Calculations on BiTmPbS4 (Pnma, #62) with r2SCAN+rVV10 (remark: 4f moments left out) yield a net magnetic moment μ of 0.00 μ_B/atom.
With DFT-r2SCAN, we obtain for zinc gallate (I-42d, #122) a net magnetic moment μ of 0.00 μ_B/atom.
Calculations on NaSn2As3O12 (R-3c, #167) with r2SCAN+rVV10 yield a net magnetic moment μ of 0.00 μ_B/atom.
With r2SCAN+rVV10, we obtain for Ag2Y (I4/mmm, #139) a net magnetic moment μ of 0.00 μ_B/atom.
Calculations on Ba4Sb4I3 (I4/mmm) with optB86b-vdW yield a net magnetic moment μ of 0.00 μ_B/atom.
Calculations on IrInSe (Pmn2_1, #31) with DFT-PBE yield a net magnetic moment μ of 0.00 μ_B/atom.
With DFT-r2SCAN, we obtain for Sm2ONBr (P3m1, #156) (remark: 4f moments left out) a net magnetic moment μ of 0.00 μ_B/atom.
With DFT-r2SCAN, we obtain for cubic perovskite MgAgF3 a net magnetic moment μ of 0.00 μ_B/atom.
With r2SCAN+D4, we obtain for PtHgO2 (C2/m, #12) a net magnetic moment μ of 0.00 μ_B/atom.
Calculations on KZn2As2 (P-3m1) with r2SCAN+rVV10 yield a net magnetic moment μ of 0.00 μ_B/atom.
Calculations on Nb2AsN (P6_3/mmc, #194) with DFT-r2SCAN yield a net magnetic moment μ of 0.00 μ_B/atom.
With r2SCAN+D4, we obtain for AgICl4 (Ibam, #72) a net magnetic moment μ of 0.00 μ_B/atom.